First-principles data

Within HISS, Au on Si's site with added H near the interface of SiO2 on Si0.75Ge0.25(001) strained to Si (in the Si₀.₇₅Ge₀.₂₅, 3.6 Å away from interface 1) (remark: one site in one model; one charge is only metastable; not checked against measurements) is found to have a transition level above valence band of Si0.75Ge0.25 (+1/0) of -0.01 eV.